Calculated properties

Cd4SSe3 (Cm) by DFT-LDA => heat of formation -0.57 eV atom⁻¹
PbSi3Ge4 (P3m1) by DFT (PBE) => heat of formation 0.15 eV atom⁻¹
orthorhombic Co2In2Bi2O9 (Pbam, No. 55) by PBE+U => heat of formation -1.54 eV atom⁻¹
orthorhombic AlAuBr4 (Cmmm, No. 65) by r2SCAN+D3(BJ) (remark: doubtful: it includes the strain energy of another functional's geometry) => heat of formation -0.87 eV atom⁻¹
monoclinic TiMo2N3 (P2/m, No. 10) by DFT-LDA (remark: doubtful: it includes the strain energy of another functional's geometry) => heat of formation -1.03 eV atom⁻¹
cubic AlIn3P4 (I-43m, No. 217) by DFT (PBEsol) => heat of formation 0.10 eV atom⁻¹
BiLaO3 (R3c) by DFT (PBE) (remark: doubtful: it includes the strain energy of another functional's geometry) => heat of formation -2.13 eV atom⁻¹
monoclinic Hf2S2SeTe (Pm, No. 6) by vdW-DF (remark: doubtful: it includes the strain energy of another functional's geometry) => heat of formation -1.28 eV atom⁻¹
orthorhombic Au2K2I3Cl3 (Fmm2, No. 42) by DFT (PBE) => heat of formation -0.89 eV atom⁻¹
hexagonal BiCd2Br (P-6m2, No. 187) by DFT-LDA => heat of formation -0.18 eV atom⁻¹
tetragonal VGeO4 (I41md, No. 109) by DFT (PBEsol) => heat of formation -2.09 eV atom⁻¹
monoclinic Ta3WSi2Ge2 (Pm, No. 6) by rSCAN (remark: doubtful: it includes the strain energy of another functional's geometry) => heat of formation -0.12 eV atom⁻¹
rhombohedral Fe3Pr4B6 (R-3m, No. 166) by DFT (PBE) => heat of formation -0.27 eV atom⁻¹
trigonal GeSi2C3 (P3m1, No. 156) by optB88-vdW (remark: doubtful: it includes the strain energy of another functional's geometry) => heat of formation 0.59 eV atom⁻¹
tetragonal Ti4LaSr2LiO12 (I4/mmm, No. 139) by DFT (PBEsol) (remark: doubtful: it includes the strain energy of another functional's geometry) => heat of formation -3.14 eV atom⁻¹
trigonal PtMoSeTe3 (P3m1, No. 156) by MACE-MPA-0 (machine-learned potential) (remark: doubtful: it includes the strain energy of another functional's geometry) => heat of formation -0.16 eV atom⁻¹